rev-vdW-DF2 run on decomposition of surface-bound MoO₂F₂ to surface-bound MoO₂F and F on Mo(110) with 14.3 coadsorbed Al atoms per nm², slab cell with a surface area of 1.12 nm² finished: Mo-F distance in the transition state (breaking bond) = 2.39 Å, magnitude of the transition state's imaginary frequency (rigid slab) = 92 cm-1, net Bader charge on the adsorbate in the transition state = -3.77 e, zero-point correction to the forward barrier = -0.01 eV